VPdGa (space group #194) was studied in HSE (remark: not the ground state; doubtful), where its min. optical phonon freq. at Γ (imag. as negative) equals -144.1 cm⁻¹.
Within SevenNet-0 (machine-learned potential), La2OsCuSi4 (space group Amm2) is found to have a min. optical phonon freq. at Γ (imag. as negative) of 55.61 cm⁻¹.
WMo2Co2 (space group #107) was studied in AM05, where its net magnetic moment μ equals 0.34 μB per atom.
Within PET-OMat-S (machine-learned potential), CaCuBi (space group F-43m) (remark: without LO-TO splitting) is found to have a highest phonon wavenumber at q = 0 (without LO–TO splitting) of 179 cm⁻¹.
Sc2GeO5 (space group C2/c) (-1% uniaxial strain along [010]) was studied in r²SCAN, where its conduction-band effective mass equals 1.04 m0.
MnAl (space group #123) was studied in r²SCAN, where its electronic DOS in a window of about ±0.2 eV centered on the Fermi energy equals 0.520 states/eV per atom, its Fermi velocity averaged over the Fermi surface equals 5.178 10⁵ m/s, its spin polarisation in the vicinity of the Fermi level equals -46.05 % and its maximum spin magnetic moment on a single atom equals 2.795 Bohr magnetons. In the lab, MnAl (τ, P4/mmm) shows an ordered moment of 1.94 μB (for Mn).
Fe4PtNi (space group #65) (+0.8% biaxial strain in the (001) plane) was studied in r²SCAN, where its net magnetic moment μ equals 2.05 μB per atom.
Within LAK, Al4As3Sb (space group #160) (+1% uniaxial strain along [0001]) is found to have an average volume per atom of 25.4 Å^3/atom.
Within r²SCAN, LiTiRhGe (space group #216) is found to have a formation energy per atom of -0.77 eV atom⁻¹.
CaAu2Se4 (space group #88) (at 1 GPa) was studied in HSE, where its onset of the high-absorption region (α ≥ 10/μm) equals 1.573 eV, its power reflection coefficient at 589 nm equals 42.36 %, its n at 589 nm equals 3.805, its imaginary part of the refractive index at 589 nm equals 1.821, its n at 193 nm equals 2.016 and its imaginary part of the refractive index at 193 nm equals 1.947.
CrMo3C2N2 (space group #187) was studied in r²SCAN, where its cell parameter a equals 2.849 angstrom, its lattice constant c equals 11.10 angstrom, its calculated density equals 8.345 g/cm³ and its mean nearest-neighbor separation equals 2.130 angstrom.
Within GGA-PBEsol, CrPS2 (space group #12) (remark: doubtful: it relaxed to a cell whose proportions differ from the given one's by over 8%) is found to have a formation energy per atom of -0.18 eV atom⁻¹.
beta-Nb2C was studied in GGA-PBEsol, where its average volume per atom equals 13.7 Å^3/atom.
Nb4InAlC2 (space group #187) was studied in GGA-PBEsol, where its formation energy per atom equals -0.55 eV atom⁻¹.
Within r²SCAN+rVV10, SrPdCoAl5 (space group #44) is found to have an electronic DOS in a window of about ±0.2 eV centered on the Fermi energy of 0.454 states/eV per atom.
Within BEEF-vdW, Sn2GeTeSe3 (space group #1) is found to have an electronic DOS in a window of about ±0.4 eV centered on the Fermi energy of 0.368 states/eV per atom.